First-principles data

| compound | symmetry | method | calculated energy gap [eV] |
|---|---|---|---|
| KNa11Rh6F36 | R3 | HSE06 | 2.32 |